Task: estimate the HSE result for a scandium atom occupying a hafnium lattice site neighboring a magnesium atom occupying a hafnium lattice site (Sc_Hf–Mg_Hf) in m-HfO₂ (q = 0, S = 1/2, approximately C1 symmetry).
Answer: net spin on all the Hf atoms -0.01 electrons, net spin on all the Mg atoms 0.00 electrons, net spin on all the O atoms 1.01 electrons and net spin on all the Sc atoms 0.00 electrons

Task: estimate the PBEsol on HSE06 geometries result for W on Hf's site next to Y on Hf's site in HfZrO4 (Pc) (polar orthorhombic phase, Hf and Zr in alternate (001) planes, charge -1, spin 1, about C1 symmetry).
Answer: net spin on all the Hf atoms 0.04 electrons, net spin on all the O atoms 0.47 electrons, net spin on all the W atoms 1.38 electrons, net spin on all the Y atoms 0.00 electrons and net spin on all the Zr atoms 0.11 electrons

Q: What does PBEsol on HSE06 geometries give for a titanium atom occupying a hafnium lattice site neighboring a lanthanum atom occupying a hafnium lattice site (Ti_Hf–La_Hf) in HfSiO₄ (I4₁/amd) (charge state +1, total spin 1, approximate point group C1)?
A: The net spin on all the Hf atoms is -0.03 electrons, the net spin on all the La atoms is 0.01 electrons, the net spin on all the O atoms is 2.03 electrons, the net spin on all the Si atoms is -0.01 electrons and the net spin on all the Ti atoms is 0.00 electrons.